Compound & Space group & Case & Method & Remark & Result \\
\hline
gaseous Rh(PF3)3 & - & name: tris(trifluorophosphine)rhodium & G0W0@ωB97X-D3(BJ)//ωB97X-D3(BJ) & not checked against measurements & binding energy of occupied level 7, counted from the highest, with levels of like energy grouped 10.9 eV; binding energy of occupied level 8, counted from the highest, with levels of like energy grouped 13.0 eV; binding energy of occupied level 9, counted from the highest, with levels of like energy grouped 13.2 eV; binding energy of occupied level 10, counted from the highest, with levels of like energy grouped 13.6 eV; binding energy of occupied level 11, counted from the highest, with levels of like energy grouped 14.3 eV; binding energy of occupied level 12, counted from the highest, with levels of like energy grouped 16.0 eV \\
initially bare NbN(100) after substitution of 2.6 N per nm², each by 3 F & - & reaction N(surface) + 3 HF(g) → 3 F(surface) + NH3(g), 0.78 nm² surface cell & r2SCAN+rVV10 & not checked against measurements & mean ΔE_rxn from zero up to this coverage -3.80 eV; coverage-averaged reaction energy, 1.3 nm⁻² → this coverage -3.29 eV \\
NbAl3 & I4/mmm & In migration by the vacancy mechanism, on Al's site, paired with a vacancy of Al, rich limits set by the pure elements or spontaneous vacancies, ignoring other compounds & PBEsol on r2SCAN geometries & the same calculation in r2SCAN missed its lab check; diffusion in real samples may be far faster & Nb-rich activation energy for diffusion via equilibrium vacancies 2.44 eV; Al-rich activation energy for diffusion via equilibrium vacancies 3.01 eV \\
hydroxylated rutile SnO2(110), with 4.7 terminal OH and 4.7 bridging OH per nm² & - & reaction O-H* + GaCl3 → O-GaCl2* + HCl (first ligand exchange), 1.29 nm² cell & rev-vdW-DF2//r2SCAN+rVV10 & not checked against measurements; sensitive to the slab's thickness & reaction energy after desorption of the gaseous product, relative to the separated reactants -0.20 eV; reaction energy at the most stable site found, from separated reactants to separated products -0.55 eV; reaction energy excluding product desorption (separated reactants to adsorbed products) -0.56 eV; desorption energy of the gaseous product 0.36 eV \\
TaB2 & P6/mmm & interstitial Li & RPBE on r2SCAN geometries & not checked against measurements; it pushes an atom of B off its site & heat of solution of Li from bulk lithium 5.70 eV \\
beta-Si3N4 & P63/m & B on Si's site next to P on Si's site, charge +1, C1 symmetry, local vibrational mode: the 2nd highest of 2 found about its light atoms, in a phonon gap & r²SCAN & its lab check passed, but had no case like this; the defect has a further local mode, which wasn't calculated; may lie within the host's longitudinal optical band & harmonic vibrational frequency 762 cm^-1; harmonic frequency calculated in the 84-atom host supercell with one k-point 762 cm^-1; harmonic LVM frequency for ¹⁰B instead of ¹¹B at the defect B site 765 cm^-1; mode wavenumber in the harmonic approximation (one N 1.65 Å from the defect's P labelled as ¹⁵N rather than ¹⁴N) 755 cm^-1 \\
baddeleyite (ZrO₂) & - & defect pair of a carbon-for-oxygen substitution and a titanium-for-zirconium substitution, charge +1, spin 1/2, on the O site with 3 Zr at a mean 2.09 Å, about C1 symmetry, nucleus: Zr with 7 O at 2.03 to 2.38 Å, 3.16 Å from the atom with the most spin & r2SCAN on HSE06 geometries & hardly checked against measurements for such a metal; this charge is never the stable one; the isotropic part lacks core polarization; in a test radical the isotropic part was over 25% off the all-electron value & anisotropic component (A∥ − A_iso)/2 of the ⁹¹Zr hyperfine tensor -2.33 MHz \\
ZrSiO4 & I41/amd & N on O's site next to P on Si's site, charge +1, spin 1/2, about Cs symmetry, nucleus: O with 1 Si at 1.63 Å and 2 Zr at 2.12 to 2.32 Å, 2.82 Å from the atom with the most spin, mean of 2 alike & r2SCAN on HSE06 geometries & in a test radical the isotropic part was over 25% off the all-electron value & ¹⁷O Fermi contact term -8.23 MHz; ¹⁷O anisotropic hfi parameter (A∥ − a)/2 -4.74 MHz \\
adsorbed magnesium cluster of 3 atoms on clean InP(110) & - & most stable flat-lying geometry & r2SCAN+rVV10 & may include a change of the surface itself; the flat form isn't level & shortest intracluster Mg–Mg distance 3.09 Å; nearest-neighbor distance to a surface P atom 2.53 Å; net Bader charge of the cluster 4.07 e; net spin magnetisation of the cluster by Hirshfeld partitioning 0.0 μB; cluster–support adhesion energy, E_adh (gas-phase cluster fixed in the adsorbed geometry as reference, positive for binding) 5.00 eV \\
W & Pm3̄n, No. 223 & diffusion of interstitial helium, exposed to helium at 1 bar, assuming the solute remains dilute and no compound precipitates & PBEsol + harmonic transition-state theory on rescaled r2SCAN geometries and vibrations & not checked against measurements; rough, as the barrier is comparable to kT & log₁₀ of the permeability Φ (atoms m⁻¹ s⁻¹) at 100 °C -59.1; log₁₀ of the permeability Φ (atoms m⁻¹ s⁻¹) at 400 °C -25.6; log₁₀ of the permeability Φ (atoms m⁻¹ s⁻¹) at 800 °C -10.0 \\
ZnInGaO₄ & R3m, No. 160 & oxygen vacancies, ordered structure, O site coordinated by 1 Ga and 3 Zn, neutral charge state & HSE06 (partly with r2SCAN force constants) + T-matrix & not checked against measurements; the real, disordered material conducts heat much less well; a lower structure may have been missed; this charge state may not be the stable one & lowest resonance frequency in phonon scattering from the phase shifts, including broad resonances 4.0 THz \\
diamond cubic Si & - & technetium on a lattice site, total magnetic moment 1 μB for q = 0 and 0 μB for q = -1 & HISS & such values missed their lab check & luminescence band width at 0 K for capture of an electron by the defect with charge 0 0.12 eV; spectral width of the emission at T = 0 K (h⁺ capture, initial q = -1) 0.12 eV \\